Computed values

MS-PBEl predicts that trigonal GaBP₂ (P3m1, No. 156) has a formation energy from the elements of -0.17 eV/atom.
BLYP predicts that orthorhombic TaRuIrCo (Pmmm, No. 47) (remark: doubtful: it includes the strain energy of another functional's geometry) has a formation energy from the elements of -0.35 eV/atom.
OFR2 gives orthorhombic W₂SiC (Imm2, No. 44) a formation energy from the elements of 0.23 eV/atom.
hybrid DFT (HSE06) gives hexagonal Ti₄AlO₂S (P-6m2, No. 187) a formation energy from the elements of -1.66 eV/atom.